Compound; Space group; Case; Functional; Remark; Result
bare monoclinic HfO2(-111); -; ordered monolayer of the alcohol C8H18O (R-OH → RO* + H*, R = octyl, H* on a surface anion), 2.29 molecules per nm², 1 per cell; optB88-vdW on rev-vdW-DF2 geometries; "this kind of calculation missed its lab check; such changes were mostly too negative"; work function shift ΔΦ on coating (vacuum-level step, excluding band bending) -0.82 eV
β-Si3N4(0001) surface with 6.0 NH2/nm² and 6.0 NH/nm²; -; "reaction N-SiH2I* + NH2 → N-SiHI* + NH3 (hydrogen abstraction by a radical; following N-H* + SiH2I2 → N-SiH2I* + HI; the grafted Si is bonded to one NH of the surface), periodic cell with a 1.50 nm² cross section"; HSE06-D3(BJ)//r²SCAN+rVV10 with a ωB97M-V cluster correction; not checked against measurements; "intrinsic activation energy (adsorbed state to transition state) 0.20 eV; energy of the transition state with respect to the infinitely separated reactants -0.02 eV; E(TS) − E(adsorbed products) 1.19 eV; overall Ea (max. rise from any state to a later state, incl. desorption) 0.31 eV"
amorphous SiO2 sandwiched between TaN(001) electrodes, with extra oxygen at an areal density of 4.0 atoms/nm²; -; interface-2; DFT-HSE06; "one small model of the interface; this method failed its lab check on electron barriers"; hole barrier height from the Fermi level to the oxide VBM 4.19 eV
gaseous XeF4; -; name: xenon tetrafluoride; ωB97X-D3(BJ); -; "Hirshfeld charge on Xe 0.95 e; Hirshfeld charge on each F atom -0.24 e"
wz-Al0.67Sc0.33N with a cation-site Y concentration of 2.08%; -; stress-free, Al31Sc16YN48 SQS supercell, one configuration, monodomain; DFT-HSE06; not checked against measurements; "33 component of the piezoelectric stress tensor e 2.56 C/m²; 31 component of the piezoelectric stress tensor e -0.72 C/m²; 15 component of the piezoelectric stress tensor e -0.24 C/m²; thin-film piezoelectric stress constant e31,f (clamped) -2.42 C/m²"
amorphous mixed oxide of indium, gallium and zinc in the atomic proportions 2:2:1; -; In atom (bonded to 6 O at 2.11 to 2.49 Å), no defects, quench #2; r²SCAN with semicore states; "such values missed their lab check, which had only other elements; a learned potential made the glass"; nuclear quadrupole interaction constant C_Q(¹¹⁵In) -106 MHz
bixbyite In2O3; Ia-3; Sc on In's site, C2-symmetric In site, neutral, 1e20 defects/cm³; PBEsol (partly with r²SCAN force constants) + T-matrix and Boltzmann transport; the same calculation in r2SCAN missed its lab check; "lattice thermal conductivity suppression (1 − κL/κL,0) at room temperature 3.2 %; excess thermal resistivity at room temperature 2.6 m K/kW"
splitting of adsorbed CO2 into adsorbed CO and one O adatom on the Si-terminated (112) face of tetragonal MoSi2 precovered with oxygen at an areal density of 12.1 atoms/nm²; -; simulation cell of 1.24 nm² in the surface plane; rev-vdW-DF2; "not checked against measurements; the surface itself rearranges; the layer rearranges into a higher form than its reference, and a lower one may exist; the layer has a lower arrangement that the search missed; may include a further rebuilding of the surface"; reaction energy with each species adsorbed separately -0.46 eV
the gas-phase reaction ZnMe(OSiMe3) → ZnMe + OSiMe3; -; -; a collision-limit estimate on CCSD(T)//PBE0-D3(BJ); not checked against measurements; "upper bound on log10(k∞/s⁻¹) at 200 °C -34.4; upper bound on log10(k∞/s⁻¹) at 300 °C -25.3; upper bound on log10(k∞/s⁻¹) at 400 °C -18.8"
gaseous HfCl4(NMe3)⁻; -; doublet, anion of: tetrachloro(trimethylamine)hafnium; ωB97X-D3(BJ); -; largest ∠Cl–Hf–N 160 degrees
hydroxylated (101) face of α-cristobalite SiO2 with 4.9 OH nm⁻² present as single silanols; -; band of the scissor of CH2 bonded to C and Si (one mode per cell) at the reacting site after the step O-H* + Si(nPr)(OMe)3 → O-Si(nPr)(OMe)2* + MeOH, lateral cell size 1.6 nm²; DFT-PBEsol; "not checked against measurements; the product may have lower forms; rough, from few k-points"; infrared band strength per cell, summed over the two in-plane axes 0.2 km/mol
Ga vacancy with added H near the interface of amorphous HfO2 on amorphous InGa3Zn2O8; -; distance from interface 1 into the amorphous InGa3Zn2O8: 3.0 Å; TASK; "one site in one model; one charge is only metastable; the passivant doesn't stay bonded at the defect; the defect moves or rebonds away from this site; includes a wider rearrangement of the stack; its depth differs with its charge; the same calculation in HSE06 missed its lab check"; ε(+2/+1) − E_VBM, a-InGa3Zn2O8 -1.10 eV
Si3N4 on the polar planes of GaN; -; "N atom (bonded to 3 Si at 1.68 to 1.71 Å; 3.6 Å into the amorphous Si3N4 from the interface at the N face (000-1) of GaN) in a stack"; HSE06 ΔSCF; "atoms' shifts narrowly missed their lab check; one small model of the interface; includes this model's interface dipole"; N 1s XPS peak shift toward higher binding energy from the average position inside the GaN -0.21 eV
amorphous InGaZnO4 of low density (5.24 g/cm³); -; "In atom (bonded to 5 O; 3.09 Å from the defect) at interstitial H (charge -1; as H on metal; nearest metals Zn at 1.6 Å, Zn at 2.6 Å, Ga at 2.7 Å, Zn at 3.1 Å and In at 3.1 Å)"; LAK on r²SCAN geometries; "such values missed their lab check, which had only other elements; a learned potential made the glass; usually not the lowest form at this charge"; nuclear quadrupole interaction constant C_Q(¹¹⁵In) 162 MHz
bulk Rh; Fm-3m; etch reaction Rh(s) + 2 HCl(g) + 2 PMe3(g) → RhCl2(PMe3)2(g) + H2(g); RPBE//r²SCAN+rVV10; only r2SCAN+rVV10 has a lab check's verdict; overall energy of reaction per atom etched -1.08 eV
decomposition SiClN(CH3)2* → SiN(CH3)2* + Cl* over Ni-terminated δ-Ni2Si(100), indexed with b < a < c; -; -; r²SCAN+rVV10//rev-vdW-DF2; the same calculation in rev-vdW-DF2 missed its lab check; activation energy (Ea) relative to the adsorbed reactant state 0.41 eV